Relaxed structures from a DFT study of these cases:
- W on Ga's site with added H near the interface of amorphous Al2O3 on amorphous InGa3Zn2O8
- W on Ga's site near the interface of amorphous Al2O3 on amorphous InGa3Zn2O8

They can include metastable forms and reference structures, such as a clean host or a free molecule. Learned potentials proposed many of the starting structures, and made any amorphous part.

A periodic cell (Al52Ga29HIn10O158WZn20, charge +3, net moment 1 μB), relaxed in r2SCAN:
271
Lattice="11 0 0 0 11 0 0 0 25.3497" pbc="T T T"
Ga 8.373 3.928 0.21
In 2.448 3.916 0.282
O 7.804 9.333 0.265
O 0.262 10.001 0.285
Zn 3.562 0.842 0.499
Zn 7.156 0.184 0.561
Ga 5.494 5.104 0.891
O 5.895 7.097 0.86
Ga 3.183 7.294 1.034
Ga 9.56 9.155 0.968
O 3.659 5.485 1.077
O 8.914 5.519 1.135
O 5.756 3.081 1.171
In 10.915 6.241 1.268
O 1.405 7.822 1.271
O 3.36 10.148 1.41
O 2.963 2.367 1.594
O 8.921 2.865 1.613
Zn 10.876 3.007 1.584
O 0.315 1.115 1.668
Zn 1.519 9.928 1.83
O 8.883 10.564 2.179
O 6.019 0.221 2.278
O 0.672 4.549 2.397
O 9.847 7.844 2.469
Ga 5.996 2.069 2.627
O 3.944 7.891 2.684
O 5.933 5.383 2.753
Zn 8.356 6.383 2.833
Ga 5.664 7.234 2.751
Ga 4.296 10.273 2.936
Ga 10.237 0.484 3.014
Zn 8.7 3.58 3.347
Ga 2.812 2.04 3.357
O 7.217 7.897 3.361
In 7.335 9.922 3.539
O 0.405 9.97 3.482
O 2.997 0.286 3.851
O 4.606 2.525 3.855
Zn 4.747 4.571 3.948
Ga 10.952 8.174 3.925
O 7.179 2.341 4.002
O 1.118 6.774 3.963
Ga 1.22 4.832 4.119
O 9.854 1.893 4.185
O 8.681 5.183 4.325
Zn 2.988 7.152 4.31
O 5.347 9.857 4.373
O 1.713 2.816 4.542
O 3.068 5.099 4.73
Zn 1.613 10.621 4.96
O 8.565 10.649 5.044
Ga 8.272 1.504 5.277
O 4.758 7.32 5.275
O 2.584 8.929 5.485
Ga 5.447 2.395 5.56
Zn 0.056 2.432 5.691
O 5.845 4.215 5.653
O 0.466 4.507 5.804
O 10.741 8.332 5.809
Ga 4.467 9.052 5.787
O 0.258 0.313 6.145
O 6.526 0.981 6.166
In 7.79 4.923 6.2
Zn 4.782 5.864 6.436
O 8.595 2.852 6.542
In 2.476 3.879 6.546
O 4.003 2.32 6.735
In 9.666 9.928 6.662
Ga 1.395 8.31 6.815
Zn 10.802 5.913 6.928
O 4.679 10.218 7.231
O 7.112 8.977 7.253
O 1.121 2.521 7.539
O 9.074 5.822 7.523
O 1.458 6.657 7.499
W 6.582 10.646 7.586
Zn 1.349 0.536 7.73
O 6.284 5.908 7.666
O 3.721 5.007 7.829
O 8.512 0.314 7.96
O 1.681 9.611 8.07
Ga 4.329 1.818 8.465
O 4.064 8.032 8.483
In 8.072 2.342 8.551
O 9.899 9.275 8.628
O 6.054 1.191 8.778
Ga 3.403 9.689 8.777
O 3.1 0.566 8.943
Zn 2.844 6.48 8.941
In 6.065 7.571 8.875
Ga 5.375 4.676 8.977
Ga 0.392 2.838 9.2
O 7.092 4.005 9.248
Zn 8.707 5.179 9.318
O 9.692 3.35 9.538
O 0.169 0.912 9.585
O 6.411 9.859 9.641
O 4.409 3.165 9.7
Ga 9.592 10.842 9.748
O 1.598 4.053 9.894
Ga 9.509 8.025 9.916
H 7.118 9.28 10.011
O 4.916 6.096 10.101
O 7.733 7.537 10.073
O 10.003 6.319 10.318
Zn 1.758 0.231 10.42
O 8.335 1.098 10.486
Zn 6.453 0.562 10.71
O 1.983 6.898 10.663
Ga 3.034 3.398 10.89
O 2.883 9.742 10.901
O 9.813 9.511 11.105
In 0.604 5.419 11.26
O 2.404 1.756 11.511
In 9.209 2.624 11.728
Zn 7.91 6.37 11.797
Ga 4.511 6.308 11.893
Ga 2.179 8.279 11.867
O 5.281 1.06 12.089
O 0.024 3.537 12.118
O 8.256 4.505 12.142
O 3.531 4.667 12.124
Zn 3.659 0.138 12.403
O 6.133 6.949 12.438
O 10.302 1.032 12.843
Ga 1.064 1.518 12.843
O 3.543 7.563 12.929
Ga 9.883 9.137 12.925
O 8.549 7.845 13.04
O 0.675 8.369 13.023
O 0.598 5.682 13.335
O 2.018 10.954 13.388
Ga 6.18 1.885 13.46
O 8.031 2.101 13.581
O 6.009 3.701 13.648
Ga 6.793 8.267 13.6
Zn 4.114 4.079 13.827
Al 7.843 4.121 13.826
O 6.584 10.069 13.774
Al 0.182 4.078 13.926
O 1.411 2.773 14.053
Al 0.72 7.103 14.313
O 9.731 10.04 14.511
Ga 9.447 0.943 14.621
O 9.53 3.996 14.606
O 7.514 5.621 14.801
Al 3.783 7.528 14.81
O 4.23 5.72 14.978
O 5.518 1.377 15.14
O 5.788 7.629 15.106
O 3.441 9.323 15.074
Al 2.056 10.45 15.094
O 2.139 6.839 15.253
Al 6.486 10.854 15.326
O 10.368 7.296 15.385
O 3.322 3.445 15.546
Al 5.893 5.801 15.63
Al 8.801 6.506 15.739
Al 1.519 2.513 15.831
O 0.854 4.318 15.819
Al 2.558 5.161 15.849
O 8.065 0.407 15.919
O 10.572 1.917 15.904
O 2.326 0.937 15.995
Al 9.988 8.999 16.019
O 0.754 9.627 16.013
O 8.286 8.223 16.089
Al 4.821 2.711 16.201
Al 9.827 3.57 16.401
O 5.851 4.138 16.485
O 5.784 9.813 16.533
Al 4.119 9.366 16.732
Al 6.628 8.219 16.751
O 9.048 5.197 16.945
O 8.145 2.887 16.971
O 4.103 7.652 17.004
O 6.734 6.374 17.195
Al 7.372 4.444 17.371
Al 8.026 1.227 17.491
O 2.631 5.319 17.594
O 4.364 1.939 17.669
O 1.627 2.574 17.742
Al 1.224 9.617 17.746
O 2.97 10.196 17.65
Al 2.748 1.015 17.897
Al 2.943 6.985 18.148
O 10.255 9.126 18.058
O 10.405 3.485 18.211
O 6.602 0.629 18.346
O 1.47 7.956 18.251
Al 1.294 4.336 18.365
O 0.985 0.215 18.543
O 9.435 0.822 18.48
Al 0 1.805 18.508
O 6.94 8.548 18.472
O 0.22 5.714 18.695
Al 7.34 6.851 18.941
Al 9.545 5.061 19
Al 10.842 7.436 18.988
O 7.596 4.77 19.102
O 9.085 6.873 19.099
Al 5.184 1.551 19.209
Al 9.524 10.244 19.32
Al 6.456 10.068 19.372
O 3.45 0.926 19.67
O 4.817 9.337 19.663
O 3.575 6.794 19.762
O 2.037 4.213 20.048
O 6.011 2.907 20.126
O 6.067 6.451 20.114
O 0.562 1.903 20.219
O 8.036 10.072 20.23
Al 1.082 0.143 20.43
Al 6.218 4.702 20.502
O 5.762 0.444 20.629
O 2.193 9.716 20.592
O 0.245 7.501 20.72
Al 4.99 7.825 20.651
O 10.534 10.307 20.729
Al 3.86 10.461 20.662
O 9.793 4.74 20.774
Al 3.05 5.491 20.801
Al 1.423 3.016 21.221
Al 6.607 1.792 21.447
O 4.484 4.641 21.429
Al 1.812 8.136 21.548
Al 0.167 5.808 21.556
O 6.314 8.564 21.675
O 8.301 2.229 21.939
O 1.922 6.252 21.899
O 3.684 8.148 21.923
Al 7.71 9.512 21.879
O 7.243 4.817 22.021
Al 8.839 3.988 22.076
O 1.087 0.405 22.222
O 2.814 2.427 22.198
O 0.58 4.006 22.362
Al 10.72 10.177 22.546
O 3.983 10.886 22.494
Al 4.227 3.379 22.642
O 9.209 9.029 22.704
O 5.71 2.428 22.835
O 7.183 0.004 22.877
Al 2.555 0.827 22.976
O 10.223 6.053 23.035
O 0.897 8.849 23.058
Al 6.674 5.717 23.437
Al 8.478 1.252 23.456
Al 4.239 7.859 23.539
Al 5.453 10.688 23.483
Al 9.409 7.475 23.572
O 5.126 6.39 23.656
O 10.031 0.485 23.824
O 9.246 3.825 23.869
Al 10.988 4.311 23.963
O 7.725 7.051 23.973
O 5.422 9.072 24.213
O 4.117 3.448 24.412
O 2.089 0.714 24.631
Al 5.811 2.561 24.718
O 2.882 7.981 24.672
O 6.682 4.503 24.812
Al 1.069 8.467 24.81
O 5.271 0.778 24.896
O 7.588 1.858 24.861
O 0.47 2.798 25.006
O 0.982 5.316 25.041
Al 6.692 8.1 24.997
Al 0.376 0.897 25.133
O 10.285 7.805 25.086

A periodic cell (Al52Ga29HIn10O158WZn20, charge +3, net moment 1 μB), relaxed in r2SCAN:
271
Lattice="11 0 0 0 11 0 0 0 25.3497" pbc="T T T"
Ga 8.382 3.975 0.212
In 2.448 3.949 0.3
O 7.801 9.345 0.273
O 0.273 10.025 0.261
Zn 3.568 0.89 0.496
Zn 7.187 0.215 0.566
Ga 5.486 5.128 0.889
O 5.888 7.124 0.867
Ga 9.577 9.189 0.939
Ga 3.202 7.35 1.034
O 3.655 5.532 1.097
O 5.75 3.108 1.165
O 8.931 5.558 1.151
In 10.938 6.271 1.291
O 1.419 7.859 1.272
O 3.363 10.195 1.402
O 2.972 2.397 1.608
O 8.908 2.905 1.616
Zn 10.87 3.014 1.594
O 0.319 1.125 1.672
Zn 1.516 9.999 1.813
O 8.905 10.631 2.11
O 6.036 0.254 2.296
O 0.668 4.555 2.407
O 9.84 7.903 2.466
Ga 6.003 2.118 2.629
O 3.969 7.986 2.692
O 5.926 5.404 2.753
Zn 8.377 6.44 2.843
Ga 5.665 7.247 2.76
Ga 4.313 10.276 2.923
Ga 10.234 0.513 3.042
Zn 8.707 3.687 3.321
Ga 2.857 2.056 3.37
O 7.208 7.933 3.369
In 7.404 9.938 3.473
O 0.419 10.007 3.471
O 3.041 0.297 3.872
O 4.63 2.588 3.868
O 1.093 6.788 3.92
Ga 10.957 8.212 3.918
O 7.181 2.434 3.999
Zn 4.722 4.656 3.973
Ga 1.208 4.842 4.133
O 9.913 2.008 4.157
O 8.67 5.25 4.344
Zn 2.96 7.161 4.284
O 5.387 9.954 4.419
O 1.764 2.83 4.554
O 3.036 5.142 4.732
O 8.684 10.777 4.881
Zn 1.627 10.627 4.956
Ga 8.334 1.584 5.193
O 4.777 7.315 5.202
H 5.884 0.209 5.295
O 2.585 8.917 5.471
Ga 5.49 2.534 5.574
Zn 0.161 2.39 5.673
O 5.819 4.347 5.681
Ga 4.459 9.021 5.745
O 0.478 4.494 5.821
O 10.751 8.383 5.788
O 6.333 0.833 5.952
O 0.265 0.317 6.135
In 7.76 4.992 6.23
O 8.328 2.839 6.533
Zn 4.799 6.021 6.547
In 2.499 3.907 6.568
In 9.604 9.933 6.639
O 4.049 2.369 6.742
Ga 1.369 8.324 6.815
O 7.469 9.215 6.838
Zn 10.83 5.879 6.999
O 4.709 10.077 7.237
O 1.144 2.51 7.547
O 9.091 5.801 7.509
O 1.488 6.662 7.475
Zn 1.341 0.517 7.742
W 6.574 10.495 7.665
O 3.734 5.036 7.844
O 6.266 6.088 7.778
O 8.533 0.323 7.978
O 1.703 9.607 8.068
Ga 4.372 1.81 8.464
O 6.117 1.204 8.635
In 8.043 2.321 8.583
O 4.06 7.986 8.637
O 9.888 9.228 8.617
Ga 3.416 9.65 8.817
O 3.155 0.536 8.931
Ga 5.384 4.695 8.973
Zn 2.811 6.47 8.971
Ga 0.375 2.821 9.201
O 7.093 4.03 9.178
Zn 8.674 5.262 9.34
In 6.035 7.582 9.281
O 6.337 9.738 9.45
O 0.167 0.884 9.577
O 9.672 3.321 9.553
O 4.431 3.153 9.698
Ga 9.572 10.789 9.718
O 1.611 4.012 9.891
Ga 9.553 7.962 9.917
O 10.275 6.302 10.097
O 7.883 7.146 10.074
O 4.897 6 10.2
Zn 1.77 0.236 10.401
O 8.319 1.023 10.513
Zn 6.512 0.283 10.692
O 2.128 6.827 10.776
Ga 3.054 3.369 10.884
O 2.859 9.733 10.918
O 9.786 9.454 11.104
In 0.652 5.38 11.278
O 2.425 1.73 11.521
In 9.21 2.577 11.718
Ga 4.382 6.296 11.94
Zn 7.827 6.297 11.906
Ga 2.164 8.288 11.908
O 5.327 0.949 12.02
O 0.026 3.499 12.124
O 8.257 4.457 12.164
O 3.468 4.62 12.171
Zn 3.663 0.119 12.391
O 6.047 7.046 12.356
Ga 1.068 1.499 12.842
O 10.307 1.005 12.854
Ga 9.848 9.099 12.925
O 3.502 7.574 13.006
O 0.647 8.341 13.033
O 8.507 7.808 13.075
Ga 6.178 1.813 13.407
O 0.582 5.652 13.351
O 2.026 10.936 13.395
O 8.027 2.059 13.587
O 5.996 3.634 13.617
Ga 6.747 8.275 13.591
Zn 4.117 4.03 13.844
Al 7.834 4.048 13.841
O 6.585 10.075 13.779
Al 0.17 4.043 13.927
O 1.401 2.744 14.069
Al 0.714 7.075 14.323
O 9.713 10.011 14.51
Ga 9.447 0.917 14.626
O 9.521 3.957 14.616
O 7.494 5.581 14.782
Al 3.764 7.516 14.867
O 4.221 5.697 14.982
O 5.508 1.355 15.117
O 5.784 7.609 15.105
O 3.431 9.317 15.103
Al 2.048 10.438 15.101
O 2.12 6.811 15.284
Al 6.484 10.847 15.338
O 10.358 7.276 15.385
O 3.314 3.42 15.56
Al 5.884 5.779 15.63
Al 8.787 6.485 15.718
Al 1.506 2.488 15.844
O 0.841 4.29 15.836
O 8.065 0.388 15.932
O 10.567 1.891 15.925
Al 2.547 5.13 15.856
O 2.32 0.917 16.013
Al 9.979 8.978 16.018
O 0.741 9.619 16.019
O 8.281 8.198 16.096
Al 4.821 2.681 16.194
Al 9.828 3.554 16.409
O 5.851 4.111 16.476
O 5.781 9.798 16.537
Al 6.625 8.203 16.748
Al 4.114 9.365 16.752
O 9.037 5.184 16.937
O 8.143 2.871 16.98
O 4.088 7.64 16.993
O 6.72 6.355 17.193
Al 7.368 4.427 17.371
Al 8.028 1.214 17.5
O 2.629 5.301 17.601
O 4.367 1.915 17.668
O 2.964 10.184 17.678
O 1.622 2.561 17.756
Al 1.214 9.609 17.753
Al 2.744 1.004 17.908
Al 2.93 6.971 18.143
O 10.25 9.116 18.07
O 10.399 3.478 18.221
O 1.462 7.946 18.251
O 6.601 0.619 18.351
Al 1.288 4.325 18.369
O 9.431 0.815 18.497
Al 10.995 1.797 18.517
O 6.931 8.534 18.471
O 0.977 0.207 18.555
O 0.216 5.705 18.699
Al 7.335 6.838 18.936
Al 9.54 5.053 19.004
Al 10.834 7.428 18.987
O 7.592 4.76 19.103
O 9.079 6.861 19.098
Al 5.182 1.543 19.213
Al 9.524 10.236 19.331
Al 6.457 10.058 19.369
O 3.448 0.925 19.681
O 4.818 9.336 19.666
O 3.572 6.793 19.756
O 6.002 2.905 20.13
O 2.033 4.212 20.053
O 6.062 6.445 20.11
O 0.559 1.903 20.228
O 8.033 10.057 20.233
Al 1.081 0.143 20.438
Al 6.212 4.699 20.503
O 5.762 0.442 20.635
Al 4.99 7.821 20.647
O 2.192 9.717 20.598
O 0.238 7.502 20.718
O 10.531 10.311 20.741
Al 3.86 10.457 20.669
O 9.789 4.743 20.781
Al 3.046 5.493 20.798
Al 1.419 3.019 21.228
O 4.481 4.651 21.434
Al 6.599 1.794 21.453
Al 1.808 8.138 21.546
Al 0.166 5.812 21.555
O 6.316 8.549 21.681
O 8.293 2.239 21.943
O 1.921 6.258 21.895
O 3.685 8.15 21.918
Al 7.704 9.511 21.885
O 7.238 4.825 22.023
Al 8.833 3.995 22.08
O 1.09 0.407 22.23
O 2.814 2.436 22.205
O 0.582 4.016 22.369
O 3.983 10.891 22.503
Al 10.719 10.184 22.553
Al 4.221 3.394 22.651
O 9.206 9.04 22.716
O 5.704 2.439 22.84
O 7.18 0.011 22.878
Al 2.557 0.837 22.979
O 10.235 6.066 23.042
O 0.895 8.852 23.055
Al 6.676 5.736 23.434
Al 8.475 1.26 23.454
Al 4.248 7.88 23.531
Al 5.453 10.709 23.496
Al 9.417 7.486 23.578
O 5.13 6.409 23.67
O 10.029 0.502 23.825
O 9.246 3.852 23.873
Al 10.989 4.339 23.967
O 7.732 7.062 23.98
O 5.428 9.089 24.213
O 4.117 3.479 24.422
O 2.092 0.749 24.634
Al 5.818 2.582 24.72
O 2.893 8.013 24.668
O 6.687 4.529 24.818
Al 1.079 8.485 24.806
O 5.277 0.801 24.904
O 7.591 1.875 24.859
O 0.465 2.824 25.015
Al 6.694 8.113 24.997
Al 0.376 0.926 25.13
O 0.985 5.341 25.052
O 10.297 7.821 25.089

A periodic cell (Al52Ga29In10O158WZn20, charge +3), relaxed in HSE06:
270
Lattice="11 0 0 0 11 0 0 0 25.3497" pbc="T T T"
In 2.458 3.884 0.225
Ga 8.38 4.005 0.185
O 7.801 9.325 0.238
O 0.272 9.989 0.265
Zn 3.546 0.862 0.494
Zn 7.198 0.191 0.584
O 5.885 7.088 0.789
Ga 5.49 5.09 0.875
Ga 9.56 9.157 0.945
O 3.658 5.448 0.989
Ga 3.165 7.241 0.988
O 5.747 3.103 1.145
O 8.909 5.583 1.099
O 1.4 7.801 1.235
In 10.91 6.244 1.268
O 3.372 10.188 1.463
O 0.268 1.107 1.637
O 2.945 2.391 1.61
O 8.924 2.927 1.557
Zn 10.895 3.005 1.559
Zn 1.525 9.909 1.805
O 8.871 10.583 2.121
O 6.05 0.332 2.309
O 0.578 4.571 2.455
O 9.865 7.881 2.465
Ga 6.046 2.18 2.643
O 3.904 7.78 2.631
O 5.927 5.414 2.725
Ga 5.653 7.266 2.66
Zn 8.355 6.433 2.808
Ga 4.347 10.478 2.925
Ga 10.207 0.492 3.019
Zn 8.795 3.619 3.312
O 7.197 7.941 3.269
Ga 2.859 2.142 3.389
In 7.367 9.94 3.533
O 0.425 9.999 3.462
O 3.064 0.399 3.915
O 4.655 2.621 3.884
Ga 10.956 8.212 3.929
O 7.222 2.465 4.004
Zn 4.8 4.675 4.023
O 1.099 6.801 4
O 9.895 1.973 4.133
Ga 1.199 4.857 4.151
O 8.72 5.233 4.277
Zn 2.984 7.125 4.267
O 5.364 9.81 4.261
O 1.724 2.858 4.571
O 3.06 5.106 4.729
Zn 1.616 10.68 4.923
O 8.709 10.759 4.87
Ga 8.293 1.559 5.239
O 4.729 7.311 5.252
O 2.585 8.995 5.489
Ga 5.482 2.464 5.6
Zn 0.053 2.465 5.706
O 5.895 4.293 5.739
Ga 4.459 9.051 5.658
O 10.75 8.416 5.808
O 0.5 4.536 5.86
O 0.264 0.348 6.147
O 6.551 1.033 6.136
In 7.872 4.913 6.131
O 8.674 2.881 6.51
In 2.504 3.9 6.549
Zn 4.852 5.989 6.544
In 9.627 9.977 6.639
O 4.034 2.361 6.764
Ga 1.392 8.371 6.798
O 7.423 9.269 6.761
Zn 10.837 5.94 6.998
O 4.874 10.183 7.056
O 9.067 5.842 7.456
O 1.474 6.742 7.525
W 6.597 10.598 7.55
O 1.151 2.54 7.579
Zn 1.339 0.557 7.739
O 8.43 0.39 7.836
O 3.72 5.049 7.837
O 6.241 6.13 7.836
O 1.609 9.633 8.112
Ga 4.367 1.829 8.487
In 8.074 2.369 8.51
O 4.066 8.132 8.637
O 6.102 1.233 8.727
O 9.757 9.336 8.668
O 3.167 0.519 8.947
Ga 5.365 4.742 8.978
Zn 2.838 6.512 8.969
Ga 3.21 9.629 9.03
O 7.071 4.031 9.133
Ga 0.359 2.869 9.203
In 6.025 7.647 9.23
Zn 8.613 5.318 9.274
O 6.442 9.816 9.269
O 0.168 0.926 9.612
O 9.656 3.347 9.553
O 4.397 3.191 9.705
O 1.582 4.034 9.946
Ga 9.505 8.003 9.935
Ga 9.634 10.808 9.855
O 10.204 6.335 10.11
O 7.833 7.206 10.094
O 4.842 6.086 10.182
Zn 1.793 0.371 10.448
O 8.357 1.038 10.477
Zn 6.484 0.418 10.586
O 2.056 6.871 10.764
Ga 3.043 3.42 10.911
O 2.771 9.752 10.954
O 9.83 9.44 11.161
In 0.591 5.418 11.279
O 2.456 1.777 11.598
In 9.212 2.603 11.718
Zn 7.822 6.305 11.916
O 5.364 0.924 12.044
Ga 4.405 6.318 11.957
Ga 2.131 8.272 11.952
O 10.994 3.542 12.137
O 8.229 4.454 12.177
O 3.517 4.648 12.187
O 6.052 7.034 12.404
Zn 3.694 0.149 12.475
O 10.324 1.016 12.854
Ga 1.081 1.485 12.906
O 3.501 7.584 13.014
Ga 9.851 9.075 12.979
O 8.5 7.811 13.094
O 0.645 8.342 13.092
Ga 6.209 1.782 13.44
O 0.567 5.667 13.357
O 2.054 10.94 13.441
O 8.05 2.043 13.582
Ga 6.748 8.268 13.633
O 6.015 3.599 13.654
O 6.569 10.061 13.827
Zn 4.15 4.04 13.86
Al 7.832 4.049 13.857
Al 0.155 4.057 13.932
O 1.389 2.768 14.083
Al 0.705 7.063 14.364
O 9.712 10.017 14.539
Ga 9.439 0.921 14.633
O 9.513 3.963 14.63
O 7.49 5.577 14.805
Al 3.764 7.506 14.894
O 4.226 5.694 15.001
O 5.504 1.338 15.134
O 5.785 7.6 15.138
O 3.442 9.304 15.128
Al 2.062 10.425 15.149
O 2.123 6.792 15.295
O 10.343 7.271 15.411
Al 6.475 10.831 15.381
O 3.318 3.416 15.562
Al 5.884 5.773 15.656
Al 8.772 6.479 15.753
O 8.055 0.394 15.941
O 10.559 1.896 15.916
Al 1.489 2.495 15.857
O 0.838 4.293 15.85
Al 2.551 5.115 15.869
O 2.305 0.927 16.021
Al 9.977 8.974 16.044
O 0.741 9.602 16.032
O 8.277 8.197 16.116
Al 4.817 2.674 16.207
Al 9.822 3.546 16.419
O 5.848 4.103 16.495
O 5.778 9.777 16.575
Al 6.628 8.187 16.779
Al 4.115 9.34 16.788
O 8.142 2.864 16.99
O 9.035 5.171 16.953
O 4.071 7.616 17.003
O 6.73 6.341 17.206
Al 7.369 4.417 17.381
Al 8.021 1.208 17.513
O 2.619 5.286 17.61
O 4.362 1.9 17.673
O 2.94 10.179 17.656
O 1.614 2.554 17.762
Al 1.204 9.597 17.766
Al 2.736 0.997 17.913
O 10.246 9.108 18.069
O 10.399 3.469 18.225
Al 2.912 6.953 18.151
O 1.452 7.934 18.261
O 6.601 0.597 18.357
Al 1.275 4.315 18.372
O 9.436 0.813 18.487
Al 10.995 1.791 18.524
O 6.923 8.5 18.501
O 0.969 0.198 18.557
O 0.208 5.694 18.7
Al 9.538 5.041 19.013
Al 7.332 6.807 18.963
Al 10.827 7.412 18.998
O 7.59 4.747 19.11
O 9.076 6.845 19.108
Al 5.182 1.509 19.213
Al 9.533 10.241 19.323
Al 6.447 10.025 19.399
O 4.783 9.319 19.62
O 3.445 0.899 19.674
O 3.57 6.769 19.753
O 6.014 2.863 20.128
O 2.023 4.204 20.051
O 6.05 6.41 20.119
O 0.559 1.889 20.23
O 8.045 10.074 20.216
Al 1.077 0.13 20.439
Al 6.203 4.661 20.504
O 5.751 0.403 20.627
Al 4.98 7.807 20.617
O 2.177 9.701 20.588
O 0.237 7.478 20.722
O 10.531 10.296 20.734
Al 3.848 10.426 20.661
O 9.791 4.722 20.784
Al 3.049 5.471 20.798
Al 1.42 3.006 21.223
Al 6.616 1.742 21.445
O 4.474 4.597 21.41
Al 1.803 8.123 21.54
Al 0.174 5.79 21.558
O 6.32 8.582 21.581
O 8.303 2.214 21.935
O 1.93 6.25 21.889
O 3.684 8.159 21.892
Al 7.712 9.511 21.859
O 7.233 4.791 22.013
Al 8.827 3.97 22.072
O 1.08 0.386 22.226
O 2.805 2.403 22.188
O 0.598 4.012 22.361
Al 10.715 10.165 22.546
O 3.975 10.876 22.488
Al 4.234 3.332 22.617
O 9.202 9.023 22.692
O 7.178 0.004 22.844
O 5.711 2.384 22.822
Al 2.548 0.809 22.971
O 10.24 6.047 23.039
O 0.886 8.832 23.045
Al 6.662 5.716 23.408
Al 8.475 1.242 23.451
Al 4.236 7.867 23.508
Al 5.45 10.705 23.474
O 5.12 6.399 23.581
Al 9.414 7.47 23.556
O 10.024 0.474 23.818
O 9.251 3.825 23.855
O 7.721 7.051 23.921
Al 10.988 4.314 23.954
O 5.437 9.07 24.156
O 4.12 3.407 24.38
O 2.085 0.71 24.625
O 2.886 7.987 24.65
Al 5.818 2.536 24.706
O 7.576 1.831 24.845
O 6.682 4.514 24.788
Al 1.062 8.457 24.794
O 5.26 0.767 24.898
O 0.489 2.792 24.981
Al 6.698 8.101 24.952
Al 0.368 0.888 25.125
O 0.972 5.289 25.064
O 10.279 7.807 25.07
